[r2SCAN+SOC] Ag5Au (P-62m, #189), substitutional palladium impurity at the silver site (next to 9 Ag and 3 Au), substituted fraction x = 1/30 (remark: doubtful: it includes the strain energy of another functional's geometry): substitutional energy = -0.31 eV
[r2SCAN+D3(BJ)-ATM] wurtzite zinc monoselenide, substitutional calcium impurity at the zinc site, substituted fraction x = 1/24: substitutional energy = -1.83 eV
[PET-OMat-S (machine-learned potential)] Nb3Au2 (I4/mmm), Y substituting for Au, 1 in 10: substitutional energy = 0.66 eV
[MS-PBEl] Pt3Zr5 (P6_3/mcm, #193), substitutional molybdenum impurity at the zirconium site (8-fold site), substituted fraction x = 1/20 (remark: doubtful: it includes the strain energy of another functional's geometry): substitutional energy = 0.46 eV
[r2SCAN+SOC] BiAu4Ba (F-43m, #216), substitutional platinum impurity at the gold site, substituted fraction x = 1/16 (remark: doubtful: it includes the strain energy of another functional's geometry): substitutional energy = 0.21 eV
[r2SCAN+D3(BJ)-ATM] 2H β-CuCNS, substitutional iodine impurity at the sulfur site, substituted fraction x = 1/8: substitutional energy = 2.21 eV
[optB88-vdW] Ge9Si7 (P3m1), Sb substituting for Ge (site 6 of 9), 1 in 27 (remark: doubtful: it includes the strain energy of another functional's geometry): substitutional energy = 1.12 eV
[HSE06 hybrid DFT] Sn2InAg5Au4 (P3m1, #156), substitutional gallium impurity at the tin site (site 1 of 2), substituted fraction x = 1/8: substitutional energy = -0.50 eV
[N12] Ga4AlPSb4 (R3m), Si substituting for Ga (site 3 of 4), 1 in 12: substitutional energy = 1.20 eV
[DFT (PBEsol)] UBaSi2O8 (Cmcm, #63), substitutional antimony impurity at the silicon site, substituted fraction x = 1/4: substitutional energy = 6.16 eV
[rVV10] GeSb2Te4 (R3m), In substituting for Sb (site 2 of 2), 1 in 8: substitutional energy = -0.36 eV
[DFT (PBEsol)] Sr2Pd5P2 (P4/mmm), La substituting for Sr (16-fold site), 1 in 8: substitutional energy = -0.91 eV
[r2SCAN+SOC] CuZrGe (Pnma, #62), substitutional titanium impurity at the zirconium site, substituted fraction x = 1/8 (remark: doubtful: it includes the strain energy of another functional's geometry): substitutional energy = 0.68 eV
[PET-MAD-S 1.6 (machine-learned potential)] BaSbAs2 (C2/m, #12), substitutional lead impurity at the antimony site, substituted fraction x = 1/8: substitutional energy = 0.16 eV
[r2SCAN meta-GGA] Hg2CdSeO6 (P-1, #2), substitutional nitrogen impurity at the oxygen site (site 1 of 6), substituted fraction x = 1/24: substitutional energy = 4.52 eV
[rVV10] InClBr2 (P1, #1), substitutional tellurium impurity at the chlorine site (site 2 of 2), substituted fraction x = 1/8: substitutional energy = 2.40 eV
[r2SCAN+rVV10] CoTiGe (P31m, #157), substitutional palladium impurity at the germanium site (next to 3 Co and 6 Ti), substituted fraction x = 1/9 (remark: doubtful): substitutional energy = 1.26 eV
[vdW-DF2] CoPt3 (I4/mmm), Ir substituting for Co, 1 in 8 (remark: doubtful: it includes the strain energy of another functional's geometry): substitutional energy = 0.51 eV
[WC] Cu3K2RbAs2 (R-3m, #166), substitutional phosphorus impurity at the arsenic site, substituted fraction x = 1/8 (remark: doubtful: it includes the strain energy of another functional's geometry): substitutional energy = -0.18 eV
[DFT (PBEsol)] ordered AlP0.2Sb0.8 (Cm, #8), substitutional germanium impurity at the phosphorus site, substituted fraction x = 1/5 (remark: doubtful): substitutional energy = 1.41 eV
[r2SCAN+SOC] laitakarite (Bi4Se3), substitutional germanium impurity at the bismuth site (6-fold site), substituted fraction x = 1/16 (remark: doubtful: it includes the strain energy of another functional's geometry): substitutional energy = 0.35 eV
[r2SCAN meta-GGA] Co3Si (P63/mmc), Li substituting for Co, 1 in 18: substitutional energy = 0.20 eV
[HSE06 hybrid DFT] MgBa2SbO6 (Fm-3m, #225), substitutional bismuth impurity at the antimony site, substituted fraction x = 1/4: substitutional energy = 3.08 eV
[PET-OMat-S (machine-learned potential)] Zn8Se3Te5 (P3m1), Cl substituting for Te (site 5 of 5), 1 in 15: substitutional energy = -0.16 eV